Simulation summary

formula  space group  system  method  CQ(¹¹⁵In) [MHz]  spin-up minus spin-down electron count in the atom's Voronoi cell [electrons]
bixbyite indium(III) oxide  Ia-3, no. 206  O interstitial next to an O interstitial, charge +1, spin 1/2, about C1 symmetry, nucleus: In with 6 O at 2.11 to 2.24 Å, 4.63 Å from the atom with the most spin  r2SCAN on HSE06 geometries  138  0.000